Computed values

Calculations on FeBi2 (I4/mcm) with DFT (r2SCAN) yield an atomic volume of 23.9 Å³/atom.
With r²SCAN+U+rVV10, we obtain for K3NaFeCl6 (C2/m) a mean Bader basin volume V_Bader of K of 22.0 Å³, a mean Bader basin volume V_Bader of Na of 9.0 Å³, a mean Bader basin volume V_Bader of Fe of 10.9 Å³ and a mean Bader basin volume V_Bader of Cl of 34.4 Å³.
Calculations on monoclinic Ga2In3Ni4 (C2/m) with DFT (r2SCAN) yield an ε2^inter(0.5 eV) of 83, an ε2^inter(0.75 eV) of 49, an ε2^inter(1 eV) of 38, an ε2^inter(1.25 eV) of 24, an ε2^inter(1.5 eV) of 19 and an ε2^inter(2 eV) of 16.
With r²SCAN+U, we obtain for Y2FeRuO7 (Imma) an O 2p electron count per atom (filled states) of 5.0 and an O 2p-band center vs. EF (occupied states) of -3.69 eV.